formula  symmetry  case  functional  result
W2TiMoTe8  Pmm2  Sb substituting for Ti, 1 in 4  r²SCAN  density of states within about 0.4 eV of the Fermi level 0.344 states/eV per atom
ScNi2Ag  P4/mmm  -  PBEsol  density of states within about 0.4 eV of the Fermi level 0.423 states/eV per atom; shear modulus (Hill average) 63.76 GPa; Young's modulus (Hill average) 167.1 GPa; elastic constant C11 222.2 GPa; elastic constant C12 93.20 GPa; elastic constant C13 120.6 GPa
orthorhombic Pb2PtCaO6  Cmmm, No. 65  neutral Pb monovacancy, 30-atom cell  r²SCAN  density of states within about 0.4 eV of the Fermi level 0.537 states/eV per atom
B20 nickel monosilicide  -  Rh incorporated on the Si sublattice, 1 in 16  r²SCAN  density of states within about 0.4 eV of the Fermi level 0.315 states/eV per atom
hexagonal Zr3N2S  P63/mmc, No. 194  Br incorporated on the S sublattice, 1 in 6  LDA  density of states within about 0.4 eV of the Fermi level 0.310 states/eV per atom
trigonal VW3S4Se4  P3m1, No. 156  -  LDA  density of states within about 0.4 eV of the Fermi level 0.230 states/eV per atom; spin polarisation near the Fermi level -4.17 %; largest spin moment on one atom 0.458 μB
W4Ni9  R-3m  neutral W vacancy (16-fold site), 52-atom cell  r2SCAN+rVV10  density of states within about 0.4 eV of the Fermi level 1.129 states/eV per atom
tetragonal Pt9Mg2Sb  P4/mmm, No. 123  Cd incorporated on the Mg sublattice, 1 in 8  HSE06  density of states within about 0.4 eV of the Fermi level 0.480 states/eV per atom